orthorhombic Ni$_{2}$MnO$_{4}$ in Cmmm, No. 65
functional: derived from r2SCAN and from harmonic phonons (PBEsol)
harmonic heat capacity per volume at 298 K by PBEsol: 3.22 MJ/(m³·K)

monoclinic Lu(SeO$_{3}$)F in P2$_{1}$/m, No. 11
functional: HSE06 hybrid DFT
electronic permittivity: 2.73
lowest optical vibration at Γ: 49 cm⁻¹
highest vibration at Γ, with the longitudinal shift: 934 cm⁻¹